Ba2CaMoO6 (space group Fm-3m), temperature: 600, bands: hse06, doping: 21 by r2SCAN's bands fitted to HSE06's (with spin-orbit coupling) → band gap E_g used in the calculation (HSE06 including spin–orbit interaction, overlap counted as negative) 3.45 eV
LiTaO2 (space group P63/mmc), temperature: 300 by DFT (r2SCAN) → four-phonon scattering fraction for heat-carrying modes at 300 K from the Boltzmann transport equation with r2SCAN 26 %, thermal-conductivity-weighted median phonon mean free path at 300 K from r2SCAN BTE calculations 18.1 nm
YBeSi (space group P63/mmc) by PBEsol with the coupling to phonons → Sommerfeld constant γ 3.96 mJ/(mol K²)
CrB-type calcium monosilicide (space group Cmcm) by DFT (PBEsol) → minimum eigenvalue of the electron-phonon resistivity tensor ρ_e-ph at 300 K 20.66 μΩ·cm, maximum-to-minimum directional resistivity ratio 2.71, line resistivity at 8 nm linewidth and 300 K (square cross-section) 35.4 μΩ·cm